First-principles data

formula; system; theory; restoring force on the oxygen atom at t = 56.7 fs [eV/Å]; restoring force on the oxygen atom at t = 69.41 fs [eV/Å]
bare m-ZrO2(-111) surface; recoil ejection of O from the surface, 10.6 eV O recoil perpendicular to and away from the surface, outermost site, 2 O–Zr surface bonds, cell area 1.33 nm², 0 K, one run; r²SCAN molecular dynamics; 0.52; 0.31